Calculated properties

Cu(CF3C(O)CC(CF3)O)(vtms) adsorbed on Al/Cu-terminated η2-CuAl(001) (axes b < c < a), vtms: vinyltrimethylsilane, SiC5H12 | optB88-vdW//rev-vdW-DF2 (remark: the same calculation in rev-vdW-DF2 missed its lab check) | E_f relative to solid Cu and gas-phase CH4, SiH4, H2O, HF and H2 molecules 9.81 eV